Computed values

t-Hf0.5Zr0.5O2 (101) slab in vacuum (P42/nmc, 6 cation layers), indexed on a 3.6 × 3.6 × 5.2 Å cell, Hf and Zr in alternate planes, 1×2 cell, bare, doped with 2 Y for Hf and 1 O vacancy per 90 Å² cell, dopants in the outermost cation layer at the face with the lower vacuum level before doping; r2SCAN on r2SCAN+rVV10 geometries (remark: the same calculation in r2SCAN+rVV10 missed its lab check; the doped film is only metastable); segregation energy of Y dopants from mid-film sites (negative if energetically favourable) -0.806 eV per Y
slab model of the monoclinic HfO2 (001) surface (P21/c, free-standing, 6 cation layers), 2×1 lateral cell (53 Å²), no adsorbates, 1 substitutional Y at Hf sites and 1 H_i, dopants in the subsurface cation layer; one-shot HSE06 on r2SCAN+rVV10 orbitals and geometries (remark: the same calculation in r2SCAN+rVV10 missed its lab check; includes a move of the H to the surface); segregation energy of Y dopants from mid-film sites (negative if energetically favourable) -1.215 eV per Y